DFT results

r²SCAN run on amorphous InGaZnO4, Ga atom (bonded to 4 O; 3.11 Å from the defect) at an O vacancy (charge +2; the missing O was bonded to 2 In and 1 Zn; nearest metals Zn at 2.1 Å, In at 2.2 Å, In at 2.4 Å, Ga at 3.1 Å and Ga at 3.4 Å) (remark: not checked against measurements; a learned potential made the glass; without the cell's charged background, about 0.2 eV higher per unit of positive charge; with the core hole its sign may differ) finished: initial-state Ga 1s binding-energy shift (relative to its element's mean in the defect-free film) = 0.04 eV, initial-state Ga 1s binding-energy shift (relative to the same atom without the defect) = 0.04 eV
DD-PBE0 on HSE06 geometries run on β-N4Si3, C_N–C_N, charge -1, spin 1/2, on the N site with 3 Si at a mean 1.73 Å and the N site with 3 Si at a mean 1.73 Å, about C3h symmetry, nucleus: Si with 3 N at 1.74 to 1.76 Å and 1 C at 1.78 Å, 1.78 Å from the atom with the most spin, mean of 6 alike (remark: this charge is never the stable one; the isotropic part lacks core polarization) finished: isotropic ²⁹Si hyperfine coupling a = 21.7 MHz, axial ²⁹Si hyperfine coupling b (A∥ = a + 2b) = -1.61 MHz